Simulation summary

crystal, space group, system, theory, remark, result
HfCs2F6, No. 164, -, DFT (r2SCAN), -, position of the strongest infrared absorption band 469 cm-1; maximum IR mode intensity 872 km/mol; ΣI_IR 1905 km/mol; wavenumber of the highest-lying longitudinal polar phonon 532 cm-1
RbIn3Cr2O14H6, No. 166, electrons as charge carriers, HSE06 + spin-orbit coupling, "The electrons are so heavy that they may hop rather than move in bands, which the calculation assumes", S at carrier concentration 1e+18 cm⁻³ and T = 600 K -814 μV/K; S at carrier concentration 1e+19 cm⁻³ and T = 600 K -616 μV/K; S at carrier concentration 1e+20 cm⁻³ and T = 600 K -418 μV/K; S at carrier concentration 1e+21 cm⁻³ and T = 600 K -218 μV/K
CdAg2SiTe3S, No. 8, -, r²SCAN+rVV10 and r²SCAN, -, elastic constant C44 17.6 GPa; elastic constant C55 20.3 GPa; elastic constant C66 9.1 GPa; elastic constant C15 0.0 GPa; elastic constant C25 1.4 GPa; elastic constant C35 0.5 GPa
SnZnSc, No. 194, -, DFT (r2SCAN), -, Tc with μ* = 0.10 0.00 K; Tc with μ* = 0.16 0.00 K
Ba2SiO2S2, No. 11, -, DFT (r2SCAN), -, Ba a-axis RMS displacement at 298 K 0.103 angstrom; root-mean-square displacement of barium atoms along b at 298 K 0.098 angstrom; root-mean-square displacement of barium along the c axis at 298 K 0.100 angstrom; Si a-axis RMS displacement at 298 K 0.085 angstrom; root-mean-square displacement of silicon atoms along b at 298 K 0.087 angstrom; root-mean-square displacement of silicon along the c axis at 298 K 0.092 angstrom
nevskite (BiSe), No. 164, p-type transport, r²SCAN + spin-orbit coupling, "The undoped crystal's own electrons and holes change the coefficient by 10 μV/K or more up to 10²⁰ per cm³ at 300 K, up to 10²⁰ at 600 K and up to 10²¹ at 900 K, and the second set's often at heavier doping and lower temperature too. Those values, of which some even have their sign reversed, hang on the overlap, and on giving electrons and holes the same relaxation time. r2SCAN can close a real gap. HSE06 gives these bands no gap", S at carrier concentration 1e+18 cm⁻³ and T = 900 K -54 μV/K; S at carrier concentration 1e+19 cm⁻³ and T = 900 K -52 μV/K; S at carrier concentration 1e+20 cm⁻³ and T = 900 K -31 μV/K; S at carrier concentration 1e+21 cm⁻³ and T = 900 K 31 μV/K
Ga2Te3, No. 9, p-type transport, HSE06 + spin-orbit coupling, -, S at carrier concentration 1e+18 cm⁻³ and T = 900 K 574 μV/K; S at carrier concentration 1e+19 cm⁻³ and T = 900 K 383 μV/K; S at carrier concentration 1e+20 cm⁻³ and T = 900 K 208 μV/K; S at carrier concentration 1e+21 cm⁻³ and T = 900 K 83 μV/K
Sr3AsN, No. 62, -, hybrid DFT (HSE06), -, electronic dielectric constant 6.74; refractive index n 2.60; linear birefringence 0.032; normal-incidence reflectivity from ε∞ 0.197; electronic part of the polarisability (αel) 20.4 Å³ per formula unit